Relaxed structures from a DFT study of Cu on Zn's site at the S core of the 30° Shockley partial in ZnS (F-43m)

They can include metastable forms and reference structures, such as a clean host or a free molecule. Learned potentials proposed many of the starting structures, and made any amorphous part.

The defect in the dipole's cell (CuS288Zn287, net moment 1 μB), relaxed in r2SCAN:
576
Lattice="20.4859 -18.6917 0.9476 19.2474 18.6917 -1.1336 0 0 15.2456" pbc="T T T"
Zn 12.669 9.679 -0.456
Zn 25.904 9.77 -0.531
S 12.691 12.04 -0.458
S 25.895 12.077 -0.494
S 14.914 5.81 -0.393
S 21.559 5.835 -0.361
Zn 17.112 6.584 -0.359
Zn 23.737 6.641 -0.423
S 17.102 8.926 -0.396
S 23.717 8.959 -0.443
Zn 19.303 9.713 -0.393
S 19.313 12.048 -0.376
Zn 14.909 12.801 -0.388
Zn 21.517 12.849 -0.405
Zn 21.616 3.509 -0.275
S 21.544 15.178 -0.339
Zn 17.178 15.941 -0.302
S 24.024 -0.404 -0.076
Zn 19.602 0.389 -0.093
Zn 26.15 0.441 -0.106
S 15.383 -3.506 0.134
Zn 17.555 -2.721 0.074
Zn 24.198 -2.744 0.114
S 28.749 -3.445 0.221
S 13.258 -6.628 0.327
Zn 28.737 -5.834 0.312
Zn 10.992 -2.703 0.287
Zn 8.852 -5.831 0.542
Zn 30.989 -2.777 0.54
S 8.827 -3.535 0.617
S 35.438 -3.541 0.627
Zn 4.507 -2.699 0.739
S 31.178 -0.398 0.808
S 37.766 -0.408 0.759
Zn 35.603 0.389 0.803
S 4.564 -0.369 0.862
Zn 2.408 0.416 0.925
Zn 9.072 0.321 0.982
S 35.746 2.718 0.982
Zn 4.841 3.517 1.114
Zn 31.471 3.608 1.113
S 31.449 5.902 1.18
Zn 29.253 0.629 1.318
S 9.33 2.67 1.268
S 29.256 2.874 1.348
Zn 7.13 6.58 1.28
S 11.564 5.763 1.426
Zn 27.024 6.693 1.353
S 27.015 8.993 1.364
Zn 24.807 12.87 1.425
Zn 11.572 3.375 1.484
S 24.857 5.858 1.479
Zn 13.766 6.547 1.501
Zn 20.433 6.609 1.542
S 13.778 8.908 1.457
S 20.413 8.939 1.511
Zn 15.984 9.684 1.507
Zn 22.607 9.74 1.468
S 16.006 12.032 1.518
S 22.606 12.062 1.493
Zn 18.216 12.819 1.534
S 16.117 2.712 1.613
S 22.739 2.717 1.639
Zn 18.301 3.488 1.637
Zn 24.887 3.545 1.557
S 18.244 5.823 1.553
S 18.255 15.158 1.598
Zn 20.471 15.965 1.578
S 14.116 -0.4 1.826
S 20.728 -0.399 1.825
S 27.324 -0.385 1.829
Zn 16.276 0.378 1.794
Zn 22.891 0.393 1.813
S 23.084 -15.939 2.035
S 18.682 -3.502 1.989
S 25.357 -3.493 2.039
Zn 14.242 -2.717 2.029
Zn 20.865 -2.73 1.978
Zn 18.712 -15.168 2.061
S 18.766 -12.837 2.127
S 25.378 -12.827 2.134
Zn 20.978 -12.052 2.107
S 20.989 -9.714 2.12
Zn 23.199 -8.949 2.134
S 16.552 -6.609 2.129
S 23.186 -6.602 2.091
Zn 25.393 -5.852 2.135
Zn 18.742 -5.83 2.079
Zn 27.564 -2.756 2.089
Zn 14.412 -12.026 2.207
S 14.388 -9.717 2.236
S 27.626 -9.743 2.207
Zn 16.585 -8.929 2.157
S 29.849 -6.612 2.235
Zn 12.144 -5.838 2.235
S 12.095 -3.545 2.173
Zn 29.839 -8.988 2.292
Zn 9.971 -8.927 2.383
S 9.953 -6.628 2.426
Zn 32.074 -5.885 2.391
S 32.11 -3.519 2.449
Zn 34.353 -2.769 2.536
S 5.567 -3.509 2.628
Zn 7.777 -2.695 2.555
S 34.483 -0.42 2.699
Zn 32.354 0.431 2.737
Zn 38.872 0.398 2.676
S 1.304 -0.389 2.821
S 7.814 -0.399 2.77
Zn 5.69 0.403 2.778
Zn 34.7 3.532 2.898
S 5.934 2.742 3.021
S 32.483 2.74 3.002
Zn 30.351 6.688 3.1
Zn 8.209 3.422 3.165
S 8.226 5.798 3.196
S 28.145 5.928 3.248
Zn 28.119 3.643 3.266
Zn 10.449 6.539 3.318
S 10.457 8.916 3.262
Zn 25.902 9.766 3.28
S 25.893 12.071 3.317
S 12.769 2.677 3.425
S 14.913 5.809 3.418
S 21.557 5.832 3.449
Zn 23.734 6.638 3.388
S 17.101 8.925 3.415
S 23.714 8.955 3.368
Zn 12.668 9.677 3.356
Zn 19.302 9.711 3.418
S 12.69 12.038 3.353
S 19.311 12.046 3.436
Zn 14.91 12.8 3.424
Zn 21.516 12.846 3.407
S 26.009 2.745 3.468
Zn 14.954 3.461 3.499
Zn 21.613 3.507 3.535
Zn 17.11 6.583 3.452
S 21.543 15.174 3.471
Zn 17.18 15.941 3.512
S 19.441 2.716 3.555
S 10.905 -0.518 3.654
S 17.422 -0.394 3.714
S 24.022 -0.405 3.735
Zn 19.591 0.387 3.711
Zn 26.149 0.44 3.705
Zn 12.972 0.338 3.757
Zn 22.005 -15.166 3.948
S 15.373 -3.504 3.94
S 22.003 -3.502 3.897
Zn 17.546 -2.72 3.882
Zn 24.196 -2.744 3.925
S 19.782 -15.958 3.961
S 22.067 -12.826 4.011
Zn 24.29 -12.064 4.044
Zn 17.686 -12.046 4.04
S 24.307 -9.713 4.045
Zn 19.884 -8.94 4.025
S 19.86 -6.607 3.988
Zn 15.431 -5.821 4.033
Zn 22.058 -5.841 3.988
S 28.748 -3.447 4.032
S 15.479 -12.839 4.102
S 17.682 -9.719 4.059
Zn 26.527 -8.972 4.109
Zn 13.283 -8.932 4.149
S 13.252 -6.627 4.137
S 26.527 -6.604 4.053
Zn 28.736 -5.837 4.124
Zn 11.009 -2.719 4.128
S 11.08 -9.704 4.276
Zn 8.851 -5.84 4.35
S 8.835 -3.553 4.424
S 35.44 -3.542 4.439
Zn 30.988 -2.778 4.352
Zn 4.51 -2.706 4.552
S 31.177 -0.399 4.619
S 37.772 -0.408 4.578
Zn 35.607 0.388 4.617
S 4.565 -0.38 4.67
Zn 2.416 0.412 4.735
Zn 9.113 0.273 4.818
S 35.748 2.718 4.794
Zn 4.855 3.501 4.938
Zn 31.47 3.609 4.924
S 31.448 5.902 4.991
Zn 29.251 0.629 5.128
S 9.341 2.651 5.075
Zn 7.141 6.555 5.112
S 29.255 2.874 5.159
S 11.567 5.761 5.238
Zn 27.023 6.693 5.165
S 27.013 8.993 5.175
Zn 24.805 12.865 5.236
Zn 11.574 3.371 5.295
S 24.856 5.857 5.29
Zn 13.767 6.547 5.313
S 13.778 8.908 5.269
S 20.413 8.939 5.322
Zn 15.985 9.685 5.318
Zn 22.607 9.737 5.28
S 16.008 12.033 5.33
S 22.605 12.058 5.304
Zn 18.219 12.821 5.346
S 16.123 2.715 5.423
S 22.738 2.717 5.449
Zn 18.305 3.491 5.448
Zn 24.886 3.544 5.368
S 18.246 5.825 5.363
Zn 20.435 6.61 5.353
S 18.262 15.16 5.41
Zn 20.48 15.965 5.391
S 20.724 -0.398 5.631
S 27.322 -0.386 5.64
Zn 16.305 0.383 5.614
Zn 22.888 0.393 5.621
S 14.157 -0.404 5.66
S 23.093 -15.943 5.848
S 18.678 -3.5 5.796
Zn 14.25 -2.72 5.846
Zn 20.862 -2.729 5.787
Zn 18.714 -15.17 5.875
S 18.765 -12.838 5.939
S 25.385 -12.839 5.95
Zn 20.978 -12.054 5.92
S 20.988 -9.715 5.931
Zn 23.197 -8.949 5.946
S 16.549 -6.607 5.938
S 23.185 -6.603 5.902
Zn 25.392 -5.853 5.945
Zn 18.739 -5.828 5.889
S 25.356 -3.494 5.85
Zn 27.563 -2.756 5.9
Zn 14.411 -12.025 6.017
S 27.629 -9.76 6.024
S 14.386 -9.716 6.047
Zn 16.583 -8.928 5.967
S 29.849 -6.616 6.047
S 12.108 -3.559 6.009
Zn 29.838 -8.993 6.103
Zn 12.145 -5.85 6.056
Zn 9.969 -8.925 6.197
S 9.949 -6.627 6.243
Zn 32.073 -5.887 6.201
S 32.109 -3.521 6.26
Zn 34.351 -2.77 6.346
Zn 7.767 -2.677 6.337
S 5.565 -3.52 6.439
S 34.48 -0.42 6.509
Zn 32.352 0.431 6.547
Zn 38.892 0.395 6.492
S 1.329 -0.389 6.643
S 7.847 -0.428 6.574
Zn 5.752 0.368 6.566
Zn 34.699 3.532 6.709
S 5.954 2.72 6.837
S 32.483 2.74 6.813
Zn 30.351 6.687 6.911
Zn 8.243 3.331 7.006
S 8.24 5.746 7.021
Zn 28.118 3.643 7.077
S 28.145 5.928 7.059
Zn 10.445 6.535 7.127
S 10.456 8.913 7.073
Zn 25.904 9.769 7.092
S 25.896 12.073 7.13
S 12.775 2.678 7.239
S 14.919 5.812 7.229
Zn 23.737 6.641 7.199
S 17.105 8.928 7.227
S 23.716 8.958 7.18
Zn 12.667 9.677 7.166
Zn 19.305 9.715 7.23
S 12.69 12.038 7.164
S 19.317 12.05 7.248
Zn 14.909 12.801 7.235
Zn 21.522 12.851 7.218
S 26.009 2.746 7.279
Zn 14.958 3.463 7.308
Zn 21.616 3.51 7.347
S 21.559 5.835 7.261
Zn 17.115 6.586 7.262
S 21.557 15.18 7.285
Zn 17.18 15.94 7.321
S 19.445 2.719 7.366
S 10.9 -0.492 7.536
S 17.442 -0.393 7.533
S 24.021 -0.404 7.544
Zn 19.606 0.391 7.525
Zn 26.148 0.441 7.516
Zn 12.986 0.327 7.558
S 22.002 -3.5 7.706
Zn 17.554 -2.72 7.695
Zn 24.195 -2.743 7.735
S 19.788 -15.96 7.773
Zn 22.013 -15.172 7.76
S 22.068 -12.83 7.822
Zn 17.684 -12.046 7.85
Zn 19.882 -8.938 7.835
S 19.859 -6.605 7.798
Zn 15.435 -5.824 7.847
Zn 22.056 -5.839 7.798
S 15.382 -3.506 7.757
S 28.748 -3.448 7.843
S 15.478 -12.839 7.913
Zn 24.292 -12.067 7.852
S 17.681 -9.719 7.868
S 24.307 -9.716 7.855
Zn 26.527 -8.973 7.917
S 26.527 -6.605 7.862
Zn 28.736 -5.838 7.935
Zn 11.008 -2.712 7.93
Zn 13.284 -8.936 7.964
S 13.256 -6.631 7.956
S 11.08 -9.704 8.088
Zn 8.85 -5.823 8.166
S 8.828 -3.535 8.236
S 35.44 -3.542 8.249
Zn 30.988 -2.779 8.162
Zn 4.527 -2.699 8.362
S 31.176 -0.399 8.43
S 37.769 -0.409 8.383
Zn 35.605 0.389 8.425
S 4.63 -0.372 8.502
Zn 2.465 0.406 8.553
S 35.747 2.718 8.604
Zn 4.868 3.498 8.739
Zn 31.47 3.609 8.735
S 31.448 5.902 8.802
Zn 29.251 0.63 8.939
Zn 7.144 6.556 8.907
S 9.402 2.644 8.963
S 29.255 2.874 8.971
Zn 27.025 6.695 8.977
S 27.016 8.995 8.987
Zn 24.813 12.871 9.047
Zn 11.608 3.418 9.111
S 11.581 5.79 9.052
S 24.858 5.859 9.102
Zn 13.782 6.563 9.123
S 13.784 8.919 9.08
S 20.417 8.943 9.134
Zn 15.991 9.691 9.129
Zn 22.611 9.742 9.091
S 16.01 12.038 9.141
S 22.612 12.065 9.117
S 16.129 2.719 9.236
Zn 24.888 3.546 9.18
S 18.25 5.83 9.175
Zn 20.439 6.614 9.164
Zn 18.221 12.823 9.156
S 18.261 15.161 9.22
Zn 20.478 15.967 9.197
Zn 9.672 0.28 9.272
S 22.74 2.719 9.261
Zn 18.31 3.495 9.259
S 20.73 -0.396 9.447
Zn 16.325 0.389 9.428
Zn 22.893 0.395 9.435
S 14.176 -0.402 9.473
S 27.322 -0.386 9.45
S 18.684 -3.5 9.609
Zn 20.867 -2.728 9.6
S 23.105 -15.945 9.66
Zn 18.714 -15.169 9.683
S 18.764 -12.837 9.749
Zn 20.977 -12.052 9.727
S 20.987 -9.713 9.74
S 23.185 -6.601 9.711
Zn 18.742 -5.829 9.701
S 25.355 -3.492 9.66
Zn 27.563 -2.756 9.71
Zn 14.263 -2.718 9.661
S 25.388 -12.84 9.757
Zn 14.411 -12.027 9.829
S 27.63 -9.759 9.83
Zn 16.585 -8.929 9.779
Zn 23.196 -8.947 9.753
S 16.553 -6.609 9.75
Zn 25.391 -5.851 9.754
S 12.114 -3.552 9.816
S 14.388 -9.718 9.86
Zn 29.838 -8.991 9.913
S 29.849 -6.615 9.857
Zn 12.148 -5.848 9.871
Zn 9.971 -8.923 10.008
Zn 32.073 -5.886 10.013
S 9.953 -6.623 10.054
S 32.109 -3.52 10.071
Zn 34.352 -2.769 10.157
Zn 7.788 -2.695 10.169
S 5.579 -3.509 10.257
S 34.48 -0.42 10.319
Zn 38.884 0.398 10.293
S 1.319 -0.387 10.435
Zn 5.778 0.406 10.415
Zn 32.352 0.431 10.358
Zn 34.699 3.531 10.519
S 7.888 -0.435 10.586
S 5.973 2.744 10.648
S 32.483 2.74 10.624
Zn 30.352 6.688 10.723
Zn 8.266 3.391 10.848
S 8.239 5.783 10.83
Zn 28.119 3.644 10.889
S 28.146 5.929 10.871
Zn 10.451 6.547 10.944
S 10.459 8.923 10.886
Zn 25.906 9.772 10.904
S 25.901 12.079 10.942
S 14.925 5.824 11.042
Zn 23.738 6.643 11.011
S 17.107 8.933 11.038
S 23.719 8.961 10.992
Zn 12.67 9.681 10.979
Zn 19.307 9.717 11.041
S 12.692 12.042 10.976
Zn 14.911 12.803 11.046
Zn 21.521 12.851 11.029
S 12.792 2.708 11.06
S 26.01 2.747 11.091
Zn 14.978 3.48 11.125
S 21.561 5.837 11.073
Zn 17.122 6.593 11.075
S 19.316 12.051 11.059
S 21.548 15.179 11.095
Zn 17.18 15.942 11.131
S 19.447 2.72 11.179
Zn 21.618 3.511 11.159
S 10.947 -0.438 11.304
Zn 19.609 0.392 11.34
Zn 26.15 0.441 11.328
S 17.445 -0.393 11.351
S 24.023 -0.403 11.358
Zn 13.059 0.386 11.366
S 22.004 -3.5 11.519
Zn 17.56 -2.719 11.508
Zn 24.198 -2.743 11.547
S 19.786 -15.958 11.581
Zn 22.01 -15.168 11.561
S 22.067 -12.827 11.629
Zn 19.884 -8.939 11.646
S 19.861 -6.605 11.61
Zn 22.058 -5.839 11.61
S 15.389 -3.509 11.569
S 15.479 -12.84 11.725
Zn 24.29 -12.062 11.654
Zn 17.685 -12.046 11.661
S 17.682 -9.719 11.681
S 24.306 -9.711 11.662
Zn 26.526 -8.968 11.72
S 26.526 -6.601 11.671
Zn 15.44 -5.826 11.659
Zn 28.737 -5.836 11.745
S 28.748 -3.446 11.654
Zn 11.009 -2.711 11.717
Zn 13.286 -8.936 11.776
S 13.26 -6.63 11.768
S 11.082 -9.703 11.899
Zn 8.86 -5.832 11.981
Zn 30.988 -2.778 11.974
S 8.844 -3.538 12.065
S 35.44 -3.54 12.06
Zn 4.512 -2.697 12.169
S 31.177 -0.398 12.241
S 37.77 -0.407 12.191
Zn 35.605 0.389 12.235
S 4.575 -0.368 12.286
Zn 2.419 0.416 12.35
S 35.747 2.718 12.415
Zn 4.851 3.514 12.534
Zn 31.471 3.608 12.546
S 31.449 5.902 12.613
S 9.364 2.583 12.748
Zn 7.133 6.584 12.71
Cu 9.339 0.087 12.756
Zn 29.252 0.63 12.751
S 29.256 2.874 12.782
Zn 27.025 6.695 12.788
S 27.017 8.996 12.799
Zn 11.547 3.381 12.921
S 11.57 5.771 12.863
S 24.858 5.86 12.914
Zn 13.771 6.552 12.935
S 13.78 8.913 12.892
S 20.416 8.942 12.946
Zn 15.987 9.688 12.941
Zn 22.609 9.741 12.903
S 22.608 12.064 12.928
Zn 24.808 12.87 12.857
Zn 24.888 3.547 12.992
S 18.249 5.828 12.988
Zn 20.438 6.613 12.977
S 16.008 12.035 12.953
Zn 18.219 12.822 12.968
S 18.258 15.161 13.031
Zn 20.474 15.968 13.009
S 16.129 2.718 13.052
S 22.74 2.719 13.073
Zn 18.311 3.494 13.073
Zn 16.318 0.388 13.242
Zn 22.893 0.395 13.248
S 14.165 -0.401 13.284
S 20.73 -0.397 13.262
S 27.323 -0.385 13.263
S 18.685 -3.501 13.423
Zn 20.868 -2.728 13.413
S 23.092 -15.939 13.466
Zn 18.713 -15.169 13.493
Zn 20.978 -12.052 13.538
S 23.186 -6.601 13.523
Zn 18.744 -5.83 13.513
S 25.357 -3.492 13.472
Zn 27.564 -2.755 13.522
Zn 14.263 -2.722 13.467
S 18.765 -12.837 13.56
S 25.382 -12.827 13.563
Zn 14.412 -12.028 13.641
S 20.989 -9.713 13.552
S 27.627 -9.74 13.639
Zn 16.586 -8.93 13.591
Zn 23.198 -8.947 13.564
S 16.555 -6.609 13.563
Zn 25.393 -5.85 13.565
S 12.109 -3.538 13.613
S 14.39 -9.719 13.671
Zn 29.84 -8.985 13.725
S 29.849 -6.61 13.669
Zn 12.149 -5.836 13.675
Zn 9.974 -8.924 13.82
Zn 32.074 -5.884 13.824
S 9.958 -6.624 13.868
S 32.11 -3.518 13.882
Zn 34.352 -2.769 13.969
Zn 7.765 -2.688 13.987
S 5.563 -3.508 14.063
S 34.481 -0.419 14.13
Zn 38.876 0.399 14.107
S 1.311 -0.386 14.249
Zn 5.654 0.441 14.199
Zn 32.352 0.432 14.169
S 7.762 -0.391 14.267
Zn 34.699 3.532 14.331
S 32.483 2.741 14.435
S 5.936 2.763 14.453
Zn 30.353 6.686 14.534
Zn 8.23 3.427 14.57
S 8.227 5.803 14.627
Zn 28.119 3.643 14.701
S 28.146 5.928 14.682
Zn 10.448 6.545 14.749
S 10.457 8.921 14.697
S 12.766 2.683 14.859
S 26.01 2.746 14.902
Zn 14.955 3.462 14.935
S 10.838 -0.481 14.975
S 19.445 2.717 14.992
S 17.436 -0.395 15.163
Zn 12.952 0.349 15.151
S 22.005 -3.501 15.332
S 19.782 -15.958 15.393
Zn 22.005 -15.165 15.375
S 22.066 -12.825 15.442
S 19.862 -6.606 15.423
Zn 22.059 -5.841 15.422
S 15.479 -12.84 15.537
Zn 24.288 -12.061 15.468
Zn 17.686 -12.047 15.473
S 17.683 -9.72 15.493
S 24.306 -9.71 15.476
Zn 26.524 -8.963 15.536
Zn 19.885 -8.94 15.459
S 26.526 -6.597 15.484
Zn 15.438 -5.824 15.47
Zn 13.286 -8.933 15.584
S 11.083 -9.705 15.71
